Y-doped Σ5 (210)[001] symmetric tilt grain boundary of bcc Mo, most stable site, one solute atom per 0.89 nm² | r2SCAN | shortest Y-Mo distance from the solute: 2.79 Å | Bader charge of the Y solute: 1.42 e | Voronoi volume of the Y solute: 19.7 Å³